Crystal	Space group	System	Functional	Remark	Average DOS within approximately ±0.2 eV of the Fermi level [states/eV per atom]
monoclinic PdAu2Sn4	C2/m	(110)-oriented surface, thickness t = 11.7 Å	r2SCAN+SOC	-	0.402
tetragonal SrAg2SbAs	P4/nmm	(100)-oriented surface, thickness t = 11.5 Å	HSE06	-	0.383
Ca6Pt5Ag	Cmmm	(010) surface, 7.3 Å film	r2SCAN	doubtful: the k-mesh, or the interpolation on it, may be too coarse	0.250
tetragonal Ir3Rh5	P4/mmm	(110)-oriented surface, thickness t = 5.7 Å	PBEsol	-	1.376